Calculated properties

According to PBEsol+D3, LiLaSe2 (R-3m, No. 166) has a min. optical phonon freq. at Γ (imag. as negative) of 132.1 cm^-1.
According to SevenNet-0 (machine-learned potential), Ag3In2GaTe6 (C2, No. 5) has a min. optical phonon freq. at Γ (imag. as negative) of 31.15 cm^-1.